Calculations on an Au-for-Mo substitution in MoO3-II (substitution level 1/8) with MN15-L yield a M_tot per cell of 1 Bohr magnetons and a largest single-site spin moment (m_max) of 0.839 Bohr magnetons.
Calculations on a neutral Mg vacancy in Mg4HfSnO8 [F-43m] (28-atom cell) with TASK yield a M_tot per cell of 2 Bohr magnetons and a largest single-site spin moment (m_max) of 0.429 Bohr magnetons.
Calculations on a neutral N monovacancy in RbC2N2I3 [Pmmn] (32-atom simulation cell) with mBEEF yield a M_tot per cell of 1 Bohr magnetons.
With PBEsol, we obtain for a Cl-for-S substitution in CsCu3S2 [P-3m1] (substitution level 1/12) a M_tot per cell of 1 Bohr magnetons and a largest single-site spin moment (m_max) of 0.119 Bohr magnetons.
Calculations on a neutral W monovacancy in FrLiWO4 [I-4] (28-atom simulation cell) with r2SCAN (remark: doubtful: the cell's symmetry or starting geometry may have kept it from a lower structure) yield a M_tot per cell of 6 Bohr magnetons and a largest single-site spin moment (m_max) of 1.274 Bohr magnetons.
With HISS, we obtain for an Ir-for-Co substitution in Sr2CoTaO6 [Fm-3m] (substitution level 1/4) a M_tot per cell of 6 Bohr magnetons and a largest single-site spin moment (m_max) of 1.791 Bohr magnetons.
Calculations on Rh substituting for Zn in zinc-blende ZnSe [F-43m] (1 in 16) with r2SCAN yield a M_tot per cell of 3 Bohr magnetons and a largest single-site spin moment (m_max) of 1.738 Bohr magnetons.
Calculations on a Si-for-N substitution (next to 4 In) in ordered In0.8Ga0.2N [I-4] (substitution level 1/15) with PBEsol yield a M_tot per cell of 1.073 Bohr magnetons and a largest single-site spin moment (m_max) of 0.225 Bohr magnetons.